Computed values

At the r2SCAN+U level, Ac₂CrFeO₆ [P4/mmm, No. 123] shows a V_zz at the Ac nucleus of 1.34 ×10²¹ V/m² and a quadrupole asymmetry parameter for actinium of 0.81.

According to r²SCAN, CuGa₄Pt [P4/mmm, No. 123] has a Pt 5d electron count per atom (filled states) of 8.9, a Pt 5d-band center vs. E_F (occupied states) of -4.08 eV, a Cu 3d electron count per atom (filled states) of 9.6, a Cu 3d-band center vs. E_F (occupied states) of -3.85 eV, a Ga 4s electron count per atom (filled states) of 1.1 and a Ga 4s-band center vs. E_F (occupied states) of -6.58 eV.

According to r²SCAN, Cu₂Zr₃ [I4/mmm, No. 139] has an ε″ (interband, 0.5 eV) of 85, an ε″ (interband, 0.75 eV) of 59, an ε″ (interband, 1 eV) of 30, an ε″ (interband, 1.25 eV) of 20, an ε″ (interband, 1.5 eV) of 23 and an ε″ (interband, 2 eV) of 24.

At the r2SCAN+rVV10 level, B2 BrCs shows an electron DOS mass m_de of 0.68 mₑ, a 300 K effective density of conduction-band states N_C of 1.4e+19 per cm³, a gap to the next-higher conduction band of 0.00 eV, a valence-band hole effective mass of 2.2 mₑ, a density-of-states mass m_d* for holes of 7.2 mₑ and a valence band effective density of states N_v at 300 K of 4.8e+20 per cm³.